* Sr2Au3Bi [Fmmm, orthorhombic]: r²SCAN density of states at the Fermi level 0.30 per eV per atom
* Rb3AcTh2Te6 [C2/m, monoclinic]: r²SCAN+rVV10 density of states at the Fermi level 0.59 per eV per atom
* Sr4Ni [Cmce, orthorhombic]: r²SCAN+rVV10 density of states at the Fermi level 0.66 per eV per atom
* PdCu2Al4 [I4/mmm, tetragonal]: r²SCAN density of states at the Fermi level 0.20 per eV per atom
* Mg2Pd2InGa [Pmc2_1, orthorhombic]: r²SCAN density of states at the Fermi level 0.33 per eV per atom
* LaScMg4 [F-43m, cubic]: r²SCAN density of states at the Fermi level 0.99 per eV per atom
* MnNi3Zn4 [Immm, orthorhombic]: r²SCAN density of states at the Fermi level 0.30 per eV per atom
* Ag2Ga5 [C2/m, monoclinic]: r²SCAN density of states at the Fermi level 0.33 per eV per atom
* MgPtAu [Cm, monoclinic]: r²SCAN density of states at the Fermi level 0.23 per eV per atom
* La3Ga2Sn2 [Immm, orthorhombic]: r²SCAN density of states at the Fermi level 0.48 per eV per atom
* Y3CuAu2Cd2In [Amm2, orthorhombic]: r²SCAN density of states at the Fermi level 0.65 per eV per atom
* PtAu2In4 [P-1, triclinic]: r²SCAN density of states at the Fermi level 0.38 per eV per atom